DFT results

With HSE06+D3(BJ), we obtain for a single O vacancy near where noncrystalline Al2O3 meets the (001) face of SnO (depth 7.6 Å in SnO from interface 2, 4 Sn nearest neighbours) (remark: one site in one model) a net spin moment, q = +1 of 1 μB, a shortest Sn-Sn distance across the vacancy in charge state +1 of 3.58 Å and a largest atomic Hirshfeld spin population, on Sn, charge state +1 of 0.23 μB.